Compound & Symmetry & Case & Theory & Remark & Result \\
\hline
amorphous In-Zn mixed oxide with a molar In-to-Zn ratio of 1:3 & - & O atom (neighbours Zn at 1.94 Å (which has 4 O), Zn at 1.96 Å (3 O), Zn at 2.16 Å (5 O), In at 2.27 Å (6 O); 2.52 Å from the defect) at an O vacancy (charge +2; the missing O was bonded to 1 In and 3 Zn; nearest metals Zn at 2.1 Å, In at 2.2 Å, Zn at 2.3 Å, Zn at 2.4 Å and In at 3.4 Å), spectral broadening 1 eV, measured ZnO peak used as the energy calibration standard & r2SCAN with a full core hole & not checked against measurements; a learned potential made the glass; includes a lasting rearrangement of the glass & peak cross-section of the O K-edge absorption (1st of 4 peaks) 1.15 Mb; peak cross-section of the O K-edge absorption (2nd of 4 peaks) 0.77 Mb; peak cross-section of the O K-edge absorption (3rd of 4 peaks) 0.71 Mb; peak cross-section of the O K-edge absorption (4th of 4 peaks) 0.42 Mb \\
one Br atom on freestanding O-doped porous graphene (one C₆ ring removed, O substituting for the 6 rim atoms) & - & - & rev-vdW-DF2 on r2SCAN+rVV10 geometries & barely checked against measurements & binding energy (at its deepest site, against the free atom, positive if bound) 1.01 eV; energy relative to ½ Br2 (at its deepest site) 0.23 eV \\
gas-phase dissociative electron attachment e⁻ + HfCl4(SMe2) → HfCl3(SMe2) + Cl⁻ & - & - & ωB97M-V//ωB97X-D3(BJ) & not checked against measurements & thermochemical threshold energy at 0 K 1.55 eV \\
amorphous InGaZnO$_4$ & - & O atom (bonded to 2 In, 1 Ga and 1 Zn; 2.90 Å from the defect) at an O vacancy (charge 0; the missing O was bonded to 3 In and 1 Ga; nearest metals In at 1.5 Å, In at 2.1 Å, Ga at 2.5 Å, In at 2.8 Å and Ga at 3.5 Å) & LAK on r2SCAN geometries & such values missed their lab check; a learned potential made the glass & quadrupole coupling C_Q of ¹⁷O -3.58 MHz \\
Pt & Fm-3m & atomic H_ads on the (111) face, vicinal (332) face without reconstruction, 12.8 Å terraces separated by close-packed B ledges (triangular microfacets), one H per 8.3 Å of ledge, occupying an fcc hollow at the centre of the terrace and bonding to 3 terrace Pt & r2SCAN+rVV10 on rescaled PBEsol geometries & not checked against measurements & energy relative to its best terrace site 0.10 eV \\
the gas-phase reaction NbCl4(NHMe) → NbCl4 + NHMe & - & - & a collision-limit estimate on CCSD(T)//PBE0-D3(BJ) & not checked against measurements & log10 of an upper bound on the high-pressure rate constant in s⁻¹ (200 °C) -10.3; log10 of an upper bound on the high-pressure rate constant in s⁻¹ (300 °C) -5.2; log10 of an upper bound on the high-pressure rate constant in s⁻¹ (400 °C) -1.7 \\
amorphous In-Ga mixed oxide with a molar In-to-Ga ratio of 3:1 & - & O atom (bonded to 1 In and 2 Ga at 1.85 to 2.20 Å), pristine, quenched model 3 & r²SCAN & such values missed their lab check; a learned potential made the glass & quadrupole coupling C_Q of ¹⁷O 4.46 MHz; field-gradient asymmetry η 0.59 \\
a-In-Ga-Zn-O (In:Ga:Zn = 2:1:3) containing an O_i defect & - & at a site where it rests at charge 0 as a peroxide ion, with O bonded to Zn at 1.95 Å, Zn at 1.97 Å, Zn at 2.43 Å, and O bonded to Zn at 1.95 Å, In at 2.22 Å & HSE06 & a learned potential made the glass; not checked against measurements, and a related check on crystals missed; a single hole may be bound too weakly; one site in one model; a lower form of another sort isn't counted & effective correlation energy U -1.44 eV \\
NH$_3$ on clean α-Al$_2$O$_3$(0001) & - & 0.73 intact molecules per nm² & RPA+rSE@PBEsol//r2SCAN+rVV10 & - & adsorption energy (negative if bound) -1.77 eV \\
CsCl-type CdLu & Pm-3m & r2SCAN-optimized geometry & r2SCAN + spin-orbit coupling + Boltzmann transport with a constant mean free path & the same calculation in r2SCAN missed its lab check; the mean Hall coefficient's sign depends on the scattering that is assumed & ordinary weak-field Hall coefficient at 295 K (negative if electron-like) 1.09 ×10⁻¹⁰ m³/C \\
(101) surface of α-cristobalite SiO$_2$ with 4.9 Q³ silanols per nm² & - & reaction O-H* + TiBr4 → O-TiBr3* + HBr (first ligand exchange), periodic cell with a 1.63 nm² cross section & HSE06-D3(BJ)//r2SCAN+rVV10 & - & computed gap of the thin slab with its surface states (before the step) 7.75 eV; highest occupied level of the slab (before the step, relative to vacuum) -9.19 eV; lowest unoccupied level of the slab (before the step, relative to vacuum) -1.44 eV; computed gap of the thin slab with its surface states (after the step, with any gaseous product gone) 4.42 eV; highest occupied level of the slab (after the step, with any gaseous product gone, relative to vacuum) -8.35 eV; lowest unoccupied level of the slab (after the step, with any gaseous product gone, relative to vacuum) -3.93 eV \\
CoSi$_2$ & Fm-3m & γ-line for a rigid shift of 1/2[1-10] on the (110) plane, glide plane in the 1.88 Å interlayer gap & RPBE on r2SCAN geometries & not checked against measurements & unstable stacking fault energy (also relaxed sideways) 1060 mJ/m² \\
amorphous In-Ga-Zn-O (In:Ga:Zn = 4:2:3) & - & O atom (bonded to 1 In, 1 Ga and 2 Zn; 3.32 Å from the defect) at an O vacancy (charge +2; the missing O was bonded to 1 In, 1 Ga and 1 Zn; nearest metals Zn at 2.0 Å, Ga at 2.5 Å, In at 2.5 Å, Zn at 3.2 Å and Ga at 3.6 Å) & r²SCAN & not checked against measurements; a learned potential made the glass; without the cell's charged background, about 0.2 eV higher per unit of positive charge; with the core hole its sign may differ & initial-state O 1s binding-energy shift (relative to its element's mean in the defect-free film) 0.63 eV; initial-state O 1s binding-energy shift (relative to the same atom without the defect) 0.17 eV \\
IrO$_2$ & P4$_2$/mnm & neutral vacant iridium site, chemical potentials bounded by the elemental phases or spontaneous vacancy formation, competing compounds not considered & RPBE on r2SCAN geometries & not checked against measurements & formation energy (Ir-rich) 2.20 eV; formation energy (O-rich) 0.38 eV \\
Cd$_2$AuAg & Fm-3m & r2SCAN-optimized geometry & PBEsol & the lattice has imaginary phonons at 295 K in one or more functionals & product ρλ of resistivity and mean free path (constant mean free path) 9.58 ×10⁻¹⁶ Ω m² \\
Si-terminated ZrSi$_2$(021) with one Zr atom 4.3 Å below the surface replaced by Ta & - & axes c < a < b & r2SCAN+rVV10 on rescaled rev-vdW-DF2 geometries & the same calculation in rev-vdW-DF2 missed its lab check on pure metals & substitution energy (Ta taken from solid Ta, Zr returned to solid Zr) 1.11 eV; segregation energy (from the like site 4.6 Å deep, negative if this site is favored) -0.01 eV \\